Simulation summary

r²SCAN+rVV10 predicts that La₂AtBr₅ in Pm has a La–Br nearest-neighbor distance of 3.07 Å and a La–At nearest-neighbor distance of 3.38 Å.
r²SCAN gives RhNb₃Se₆ in P6₃22 a Rh–Se nearest-neighbor distance of 2.53 Å and a Nb–Se nearest-neighbor distance of 2.59 Å.